Task: estimate the a collision-limit estimate on CCSD(T)//PBE0-D3(BJ) result for the gas-phase reaction CoCl2(AsH3) → CoCl2 + AsH3 (remark: not checked against measurements).
Answer: log10 of an upper bound on the high-pressure rate constant in s⁻¹ (200 °C) 10.6, log10 of an upper bound on the high-pressure rate constant in s⁻¹ (300 °C) 11.5 and log10 of an upper bound on the high-pressure rate constant in s⁻¹ (400 °C) 12.1

Task: estimate the BEEF-vdW on rescaled rev-vdW-DF2 geometries result for Si-terminated CoSi₂(111) with subsurface interstitial H (2.0 H atoms/nm², most stable site up to 2.58 Å deep) (remark: the same calculation in rev-vdW-DF2 missed its lab check on pure metals; the thin clean slab is slightly more stable with its upper planes slid).
Answer: absorption energy (H taken from gaseous ½ H2, negative if exothermic) 0.95 eV and energy relative to H on the surface 1.16 eV

Task: estimate the r2SCAN+rVV10 in VASP result for BF₃ on unpassivated TiN(100) (coverage 0.86 per nm², intact) (remark: this method missed its lab check).
Answer: adsorption energy (negative if bound) -1.94 eV

Q: What does r²SCAN give for an In atom (neighbours O at 2.10, 2.11, 2.11, 2.14 and 2.21 Å; nearest metal Ga at 3.06 Å; 2.36 Å from the defect) at an O vacancy (charge +1; the missing O was bonded to 4 In; nearest metals In at 2.1 Å, In at 2.2 Å, In at 2.4 Å, In at 2.5 Å and Ga at 3.4 Å) in amorphous InGaO_x (In/Ga = 2/1) (remark: a learned potential made the glass; it may ionize in a larger cell; this form is never the stable one in HSE06)?
A: The net s spin on the atom (in its PAW sphere) is 0.013 electrons, the net p spin on the atom (in its PAW sphere) is 0.004 electrons and the net d spin on the atom (in its PAW sphere) is 0.003 electrons.

Task: estimate the harmonic transition-state theory on r2SCAN+rVV10//rev-vdW-DF2 result for the reaction Rh(EtCp)* + O* → Rh(cyclo[C(CHCH3)CHCHCHCH])* + OH* on Rh(111) (remark: the same calculation in rev-vdW-DF2 missed its lab check on barriers; the barrier may be too low, as DFT didn't follow the whole path; the slab's lower magnetic state isn't used).
Answer: log10 of the forward rate constant in s⁻¹ (200 °C, per site at unit coverages) 2.3, log10 of the forward rate constant in s⁻¹ (300 °C, per site at unit coverages) 4.2, log10 of the forward rate constant in s⁻¹ (400 °C, per site at unit coverages) 5.5 and log10 of the backward rate constant in s⁻¹ (300 °C, per site at unit coverages) 2.8

Q: What does r2SCAN+rVV10 give for a C atom (in CH3Ga; bonded to 3 H and Ga) of reacted GaMe3 (split into CH3Ga (on Ru) and 2 × CH3 (on Ru)) on Ru(0001), with a quarter layer of O in hcp hollows (2×2) (coverage 0.99 per nm²) (remark: other products may be lower)?
A: The bond length C-H is 1.09 Å, the bond length C-Ga is 1.94 Å and the height above the adsorbate-free surface's top heavy atom is 2.8 Å.

Task: estimate the r²SCAN result for a silicon-on-nitrogen substitution in wurtzite AlN (net spin 3 μB at charge +2 and 2 μB at charge +1) (remark: the spin is unsure; such barriers missed their lab check, and real ones can be far lower).
Answer: classical capture barrier from the configuration-coordinate curves (hole capture at charge +1) 0.09 eV and Marcus capture barrier (hole capture at charge +1) 0.07 eV

Q: What does scalar-relativistic LDA give for the Ar + Ta system (two neutral atoms in free space) (lowest electronic state found, relative to the separate atoms) (remark: not checked against measurements; lacks spin-orbit coupling, which matters here)?
A: The interaction energy (1 Å apart) is 137.7 eV, the interaction energy (1.1 Å apart) is 90.19 eV, the interaction energy (1.2 Å apart) is 59.46 eV, the interaction energy (1.3 Å apart) is 39.53 eV, the interaction energy (1.4 Å apart) is 26.27 eV and the interaction energy (1.5 Å apart) is 17.39 eV.

Task: estimate the LAK on r2SCAN geometries result for a Zn atom (bonded to 4 O at 1.87 to 2.17 Å) in amorphous In-Ga-Zn oxide (In:Ga:Zn = 1:1:2) (defect-free, quenched sample 1) (remark: such values missed their lab check; a learned potential made the glass; the sign means little, as η is near 1).
Answer: quadrupole coupling C_Q of ⁶⁷Zn 29.2 MHz

Task: estimate the r2SCAN+rVV10 result for the reaction Mo(CO)6 → Mo(CO)5* + CO at a full inhibitor layer of HCOOH (bound by HCOOH + OH* → CHO2* + H2O; 4.1 per nm²) on amorphous SiO₂ with 4.1 OH/nm² (1.45 nm² cell) (remark: an unconfirmed saddle; one patch of a glass that a learned potential made; the slab has a lower form).
Answer: reacting Mo-O distance at the transition state 2.98 Å and reacting Mo-C distance at the transition state 3.17 Å

Q: What does PBEsol ΔSCF on HSE06 geometries give for an O atom (bonded to 3 Hf at 2.04 to 2.15 Å; 4.3 Å into the amorphous HfO2 from the interface) in a stack of bilayer of a-HfO₂ on top of a-In₃GaZn₂O₈ (remark: atoms' shifts narrowly missed their lab check; one small model of the interface; includes this model's interface dipole)?
A: The core-level O 1s binding-energy shift (relative to the mean line inside the amorphous In3GaZn2O8) is -0.05 eV, the initial-state part of the O 1s shift (relative to the mean line inside the amorphous In3GaZn2O8) is -0.33 eV and the final-state (screening) part of the O 1s shift (relative to the mean line inside the amorphous In3GaZn2O8) is 0.28 eV.

Task: estimate the CCSD(T)//ωB97X-D3(BJ) result for the gas-phase dissociative ionization e⁻ + InI3 → InI2 + I⁺ + 2 e⁻ (remark: not checked against measurements).
Answer: thermochemical threshold energy at 0 K 12.78 eV